Computed values

BaGa2SiSe6 (P1) was studied in AMSET without the carriers' screening of phonons (r2SCAN's bands fitted to HSE06's, with spin-orbit coupling), where its ratio of POP to total scattering rate for electrons in the pristine crystal at T = 600 K equals 95 %, its n-type power factor anisotropy at 600 K (AMSET, best-axis peak over worst-axis value at the same doping) equals 2.2, its AMSET-calculated best-axis power factor (PF) at 600 K, maximized over electron concentration equals 8.6 μW/(cm K²), its electron conductivity σ_n at 600 K (10¹⁹ electrons/cm³, AMSET) equals 14 S/cm and its μ_e (n = 10¹⁹ cm⁻³, 600 K, AMSET) equals 8 cm² V⁻¹ s⁻¹.
K2AgSb (Cmcm) was studied in AMSET without the carriers' screening of phonons (r2SCAN's bands fitted to HSE06's, with spin-orbit coupling), where its ratio of POP to total scattering rate for electrons in the pristine crystal at T = 600 K equals 98 %, its n-type power factor anisotropy at 600 K (AMSET, best-axis peak over worst-axis value at the same doping) equals 4.5, its AMSET-calculated best-axis power factor (PF) at 600 K, maximized over electron concentration equals 9.6 μW/(cm K²), its electron conductivity σ_n at 600 K (10¹⁹ electrons/cm³, AMSET) equals 28 S/cm and its μ_e (n = 10¹⁹ cm⁻³, 600 K, AMSET) equals 17 cm² V⁻¹ s⁻¹.
rocksalt calcium monotelluride was studied in AMSET without the carriers' screening of phonons (r2SCAN's bands fitted to HSE06's, with spin-orbit coupling), where its ratio of POP to total scattering rate for electrons in the pristine crystal at T = 600 K equals 98 %, its n-type power factor anisotropy at 600 K (AMSET, best-axis peak over worst-axis value at the same doping) equals 1.0, its AMSET-calculated best-axis power factor (PF) at 600 K, maximized over electron concentration equals 12.0 μW/(cm K²), its electron conductivity σ_n at 600 K (10¹⁹ electrons/cm³, AMSET) equals 34 S/cm and its μ_e (n = 10¹⁹ cm⁻³, 600 K, AMSET) equals 21 cm² V⁻¹ s⁻¹.
Within AMSET without the carriers' screening of phonons (r2SCAN's bands fitted to HSE06's, with spin-orbit coupling), Rb2SeS2 (Cmc21) is found to have a ratio of POP to total scattering rate for electrons in the pristine crystal at T = 600 K of 97 %, an n-type power factor anisotropy at 600 K (AMSET, best-axis peak over worst-axis value at the same doping) of 104.3, an AMSET-calculated best-axis power factor (PF) at 600 K, maximized over electron concentration of 7.9 μW/(cm K²), an electron conductivity σ_n at 600 K (10¹⁹ electrons/cm³, AMSET) of 10 S/cm and a μ_e (n = 10¹⁹ cm⁻³, 600 K, AMSET) of 6 cm² V⁻¹ s⁻¹.
Within AMSET without the carriers' screening of phonons (r2SCAN's bands fitted to HSE06's, with spin-orbit coupling), Cd3SeS2 (Fdd2, No. 43) is found to have a ratio of POP to total scattering rate for electrons in the pristine crystal at T = 600 K of 95 %, an n-type power factor anisotropy at 600 K (AMSET, best-axis peak over worst-axis value at the same doping) of 1.0, an AMSET-calculated best-axis power factor (PF) at 600 K, maximized over electron concentration of 3.6 μW/(cm K²), an electron conductivity σ_n at 600 K (10¹⁹ electrons/cm³, AMSET) of 127 S/cm and a μ_e (n = 10¹⁹ cm⁻³, 600 K, AMSET) of 79 cm² V⁻¹ s⁻¹.
Within AMSET without the carriers' screening of phonons (r2SCAN's bands fitted to HSE06's, with spin-orbit coupling), Cd2TeSe (R3m, No. 160) is found to have a ratio of POP to total scattering rate for electrons in the pristine crystal at T = 600 K of 98 %, an n-type power factor anisotropy at 600 K (AMSET, best-axis peak over worst-axis value at the same doping) of 1.0, an AMSET-calculated best-axis power factor (PF) at 600 K, maximized over electron concentration of 4.0 μW/(cm K²), an electron conductivity σ_n at 600 K (10¹⁹ electrons/cm³, AMSET) of 217 S/cm and a μ_e (n = 10¹⁹ cm⁻³, 600 K, AMSET) of 135 cm² V⁻¹ s⁻¹.
silver beryllium tin sulfide (Ag2BeSnS4) (I-42m, No. 121) was studied in AMSET without the carriers' screening of phonons (r2SCAN's bands fitted to HSE06's, with spin-orbit coupling), where its ratio of POP to total scattering rate for electrons in the pristine crystal at T = 600 K equals 96 %, its n-type power factor anisotropy at 600 K (AMSET, best-axis peak over worst-axis value at the same doping) equals 2.1, its AMSET-calculated best-axis power factor (PF) at 600 K, maximized over electron concentration equals 5.6 μW/(cm K²), its electron conductivity σ_n at 600 K (10¹⁹ electrons/cm³, AMSET) equals 89 S/cm and its μ_e (n = 10¹⁹ cm⁻³, 600 K, AMSET) equals 55 cm² V⁻¹ s⁻¹.
calcium copper sulfide (CaCu2S2) (P-3m1, No. 164) was studied in AMSET without the carriers' screening of phonons (r2SCAN's bands fitted to HSE06's, with spin-orbit coupling), where its ratio of POP to total scattering rate for electrons in the pristine crystal at T = 600 K equals 97 %, its n-type power factor anisotropy at 600 K (AMSET, best-axis peak over worst-axis value at the same doping) equals 1.3, its AMSET-calculated best-axis power factor (PF) at 600 K, maximized over electron concentration equals 5.4 μW/(cm K²), its electron conductivity σ_n at 600 K (10¹⁹ electrons/cm³, AMSET) equals 92 S/cm and its μ_e (n = 10¹⁹ cm⁻³, 600 K, AMSET) equals 57 cm² V⁻¹ s⁻¹.
Ga2SiS (I-42d) (temperature: 600, carriers: electrons, doping: 19) was studied in r²SCAN, where its ratio of POP to total scattering rate for electrons in the pristine crystal at T = 600 K equals 82 %, its Fröhlich scattering rate for electrons in the pristine material at 600 K equals 47.5 per ps, its electron deformation potential equals 2.9 eV, its electronic dielectric constant supplied to AMSET equals 10.2, its static relative permittivity supplied to AMSET equals 13.9 and its ħω_po equals 36 meV.
orthorhombic lithium gallium diselenide was studied in AMSET without the carriers' screening of phonons (r2SCAN's bands fitted to HSE06's, with spin-orbit coupling), where its ratio of POP to total scattering rate for electrons in the pristine crystal at T = 600 K equals 96 %, its n-type power factor anisotropy at 600 K (AMSET, best-axis peak over worst-axis value at the same doping) equals 1.8, its AMSET-calculated best-axis power factor (PF) at 600 K, maximized over electron concentration equals 3.4 μW/(cm K²), its electron conductivity σ_n at 600 K (10¹⁹ electrons/cm³, AMSET) equals 52 S/cm and its μ_e (n = 10¹⁹ cm⁻³, 600 K, AMSET) equals 32 cm² V⁻¹ s⁻¹.
Within AMSET without the carriers' screening of phonons (r2SCAN's bands fitted to HSE06's, with spin-orbit coupling), BeGeAsP (Cc, No. 9) is found to have a ratio of POP to total scattering rate for electrons in the pristine crystal at T = 600 K of 92 %, an n-type power factor anisotropy at 600 K (AMSET, best-axis peak over worst-axis value at the same doping) of 2.0, an AMSET-calculated best-axis power factor (PF) at 600 K, maximized over electron concentration of 42.5 μW/(cm K²), an electron conductivity σ_n at 600 K (10¹⁹ electrons/cm³, AMSET) of 167 S/cm and a μ_e (n = 10¹⁹ cm⁻³, 600 K, AMSET) of 104 cm² V⁻¹ s⁻¹.
chalcopyrite copper aluminum selenide (I-42d, No. 122) was studied in AMSET without the carriers' screening of phonons (r2SCAN's bands fitted to HSE06's, with spin-orbit coupling), where its ratio of POP to total scattering rate for electrons in the pristine crystal at T = 600 K equals 94 %, its n-type power factor anisotropy at 600 K (AMSET, best-axis peak over worst-axis value at the same doping) equals 1.0, its AMSET-calculated best-axis power factor (PF) at 600 K, maximized over electron concentration equals 6.8 μW/(cm K²), its electron conductivity σ_n at 600 K (10¹⁹ electrons/cm³, AMSET) equals 219 S/cm and its μ_e (n = 10¹⁹ cm⁻³, 600 K, AMSET) equals 137 cm² V⁻¹ s⁻¹.
mercury cadmium telluride (HgCd7Te8) (F-43m, No. 216) was studied in AMSET without the carriers' screening of phonons (r2SCAN's bands fitted to HSE06's, with spin-orbit coupling), where its ratio of POP to total scattering rate for electrons in the pristine crystal at T = 600 K equals 96 %, its n-type power factor anisotropy at 600 K (AMSET, best-axis peak over worst-axis value at the same doping) equals 1.0, its AMSET-calculated best-axis power factor (PF) at 600 K, maximized over electron concentration equals 4.0 μW/(cm K²), its electron conductivity σ_n at 600 K (10¹⁹ electrons/cm³, AMSET) equals 286 S/cm and its μ_e (n = 10¹⁹ cm⁻³, 600 K, AMSET) equals 179 cm² V⁻¹ s⁻¹.
Within AMSET without the carriers' screening of phonons (r2SCAN's bands fitted to HSE06's, with spin-orbit coupling), mercury cadmium selenide (HgCd2Se3) (Cc, No. 9) is found to have a ratio of POP to total scattering rate for electrons in the pristine crystal at T = 600 K of 97 %, an n-type power factor anisotropy at 600 K (AMSET, best-axis peak over worst-axis value at the same doping) of 1.0, an AMSET-calculated best-axis power factor (PF) at 600 K, maximized over electron concentration of 3.4 μW/(cm K²), an electron conductivity σ_n at 600 K (10¹⁹ electrons/cm³, AMSET) of 276 S/cm and a μ_e (n = 10¹⁹ cm⁻³, 600 K, AMSET) of 173 cm² V⁻¹ s⁻¹.
cubic gallium monophosphide was studied in AMSET without the carriers' screening of phonons (r2SCAN's bands fitted to HSE06's, with spin-orbit coupling), where its ratio of POP to total scattering rate for electrons in the pristine crystal at T = 600 K equals 75 %, its n-type power factor anisotropy at 600 K (AMSET, best-axis peak over worst-axis value at the same doping) equals 1.0, its AMSET-calculated best-axis power factor (PF) at 600 K, maximized over electron concentration equals 49.6 μW/(cm K²), its electron conductivity σ_n at 600 K (10¹⁹ electrons/cm³, AMSET) equals 115 S/cm and its μ_e (n = 10¹⁹ cm⁻³, 600 K, AMSET) equals 72 cm² V⁻¹ s⁻¹.
Cu2WSe4 (copper tungsten selenide) (I-42m, No. 121) was studied in AMSET without the carriers' screening of phonons (r2SCAN's bands fitted to HSE06's, with spin-orbit coupling), where its ratio of POP to total scattering rate for electrons in the pristine crystal at T = 600 K equals 75 %, its n-type power factor anisotropy at 600 K (AMSET, best-axis peak over worst-axis value at the same doping) equals 1.5, its AMSET-calculated best-axis power factor (PF) at 600 K, maximized over electron concentration equals 16.4 μW/(cm K²), its electron conductivity σ_n at 600 K (10¹⁹ electrons/cm³, AMSET) equals 9 S/cm and its μ_e (n = 10¹⁹ cm⁻³, 600 K, AMSET) equals 6 cm² V⁻¹ s⁻¹.
Within AMSET without the carriers' screening of phonons (r2SCAN's bands fitted to HSE06's, with spin-orbit coupling), Bi3SbSe6 (P21/m, No. 11) is found to have a ratio of POP to total scattering rate for electrons in the pristine crystal at T = 600 K of 88 %, an n-type power factor anisotropy at 600 K (AMSET, best-axis peak over worst-axis value at the same doping) of 9.8, an AMSET-calculated best-axis power factor (PF) at 600 K, maximized over electron concentration of 10.6 μW/(cm K²), an electron conductivity σ_n at 600 K (10¹⁹ electrons/cm³, AMSET) of 24 S/cm and a μ_e (n = 10¹⁹ cm⁻³, 600 K, AMSET) of 15 cm² V⁻¹ s⁻¹.
CdGaSbS (R3m) was studied in AMSET without the carriers' screening of phonons (r2SCAN's bands fitted to HSE06's, with spin-orbit coupling), where its ratio of POP to total scattering rate for electrons in the pristine crystal at T = 600 K equals 96 %, its n-type power factor anisotropy at 600 K (AMSET, best-axis peak over worst-axis value at the same doping) equals 1.6, its AMSET-calculated best-axis power factor (PF) at 600 K, maximized over electron concentration equals 9.7 μW/(cm K²), its electron conductivity σ_n at 600 K (10¹⁹ electrons/cm³, AMSET) equals 235 S/cm and its μ_e (n = 10¹⁹ cm⁻³, 600 K, AMSET) equals 147 cm² V⁻¹ s⁻¹.